DFT results

With r2SCAN, we obtain for OsBaRb<sub>2</sub>O<sub>6</sub> [No. 148] an O 2p electron count per atom (filled states) of 4.9 and an occupied O 2p band centre relative to the VBM of -1.86 eV.

Calculations on α-AlCaF<sub>5</sub> [No. 15] with r2SCAN yield an Al 3p electron count per atom (filled states) of 0.5, an occupied Al 3p band centre relative to the VBM of -3.22 eV, a F 2p electron count per atom (filled states) of 5.7 and an occupied F 2p band centre relative to the VBM of -1.78 eV.

Calculations on HgAgTlTe<sub>2</sub> [No. 12] with r2SCAN+rVV10 yield a Tl 6s electron count per atom (filled states) of 1.9, an occupied Tl 6s band centre relative to the VBM of -5.17 eV, a Tl 6p electron count per atom (filled states) of 1.2, an Ag 4d electron count per atom (filled states) of 9.9, an occupied Ag 4d band centre relative to the VBM of -4.08 eV and a Hg 5d electron count per atom (filled states) of 9.9.

Calculations on Cd<sub>2</sub>Cs<sub>3</sub>Br<sub>7</sub> [No. 139] with r2SCAN+rVV10 yield a Cs 5p electron count per atom (filled states) of 6.0, an occupied Cs 5p band centre relative to the VBM of -6.53 eV, a Cd 4d electron count per atom (filled states) of 10, an occupied Cd 4d band centre relative to the VBM of -7.17 eV, a Br 4p electron count per atom (filled states) of 5.7 and an occupied Br 4p band centre relative to the VBM of -1.07 eV.

With r2SCAN+rVV10, we obtain for C<sub>22</sub>H<sub>26</sub>O<sub>6</sub>S [No. 38] a C 2p electron count per atom (filled states) of 2.8, an occupied C 2p band centre relative to the VBM of -4.34 eV, a H 1s electron count per atom (filled states) of 0.6, an occupied H 1s band centre relative to the VBM of -5.19 eV, an O 2p electron count per atom (filled states) of 4.8 and an occupied O 2p band centre relative to the VBM of -3.70 eV.

Calculations on Zn<sub>2</sub>LaSr<sub>2</sub>As<sub>4</sub> [No. 12] with r2SCAN+rVV10 yield a La 5d electron count per atom (filled states) of 2.2, a La 4f electron count per atom (filled states) of 0.2, an occupied La 4f band centre relative to E<sub>F</sub> of -1.71 eV, a Zn 3d electron count per atom (filled states) of 10, an occupied Zn 3d band centre relative to E<sub>F</sub> of -7.63 eV and an As 4s electron count per atom (filled states) of 1.7.

Calculations on C13H10ClNO2 [P-1] with r2SCAN+rVV10 yield a C 2p electron count per atom (filled states) of 2.7, an occupied C 2p band centre relative to the VBM of -5.57 eV, a H 1s electron count per atom (filled states) of 0.6, an occupied H 1s band centre relative to the VBM of -6.79 eV, an O 2p electron count per atom (filled states) of 4.5 and an occupied O 2p band centre relative to the VBM of -5.24 eV.

Calculations on Ti3Ni2Rh2 [C2/m] with r2SCAN yield a Ti 3d electron count per atom (filled states) of 2.9, an occupied Ti 3d band centre relative to E<sub>F</sub> of -2.54 eV, a Ni 3d electron count per atom (filled states) of 8.8, an occupied Ni 3d band centre relative to E<sub>F</sub> of -2.17 eV, a Rh 4d electron count per atom (filled states) of 8.3 and an occupied Rh 4d band centre relative to E<sub>F</sub> of -3.49 eV.

With r2SCAN, we obtain for Ca3In2Ga [P-3m1] an In 5s electron count per atom (filled states) of 1.6, an occupied In 5s band centre relative to E<sub>F</sub> of -5.34 eV, an In 5p electron count per atom (filled states) of 2.7, an occupied In 5p band centre relative to E<sub>F</sub> of -1.62 eV, a Ga 4s electron count per atom (filled states) of 1.6 and an occupied Ga 4s band centre relative to E<sub>F</sub> of -5.77 eV.

Calculations on CoHfB<sub>4</sub> [No. 55] with r2SCAN yield a Hf 5d electron count per atom (filled states) of 2.9, an occupied Hf 5d band centre relative to E<sub>F</sub> of -4.78 eV, a Co 3d electron count per atom (filled states) of 7.8, an occupied Co 3d band centre relative to E<sub>F</sub> of -2.71 eV, a B 2p electron count per atom (filled states) of 2.6 and an occupied B 2p band centre relative to E<sub>F</sub> of -5.82 eV.

With r2SCAN+U, we obtain for quadruple perovskite ThMn<sub>4</sub>Cu<sub>3</sub>O<sub>12</sub> a Cu 3d electron count per atom (filled states) of 9.2, an occupied Cu 3d band centre relative to E<sub>F</sub> of -4.19 eV, a Mn 3d electron count per atom (filled states) of 4.8, an occupied Mn 3d band centre relative to E<sub>F</sub> of -4.73 eV, a Th 6d electron count per atom (filled states) of 1.4 and an occupied Th 6d band centre relative to E<sub>F</sub> of -4.75 eV.

With r2SCAN, we obtain for Zn<sub>5</sub>IrTi<sub>2</sub> [No. 55] a Ti 3d electron count per atom (filled states) of 3.3, an occupied Ti 3d band centre relative to E<sub>F</sub> of -1.90 eV, an Ir 5d electron count per atom (filled states) of 8.2, an occupied Ir 5d band centre relative to E<sub>F</sub> of -3.40 eV, a Zn 3d electron count per atom (filled states) of 10 and an occupied Zn 3d band centre relative to E<sub>F</sub> of -7.51 eV.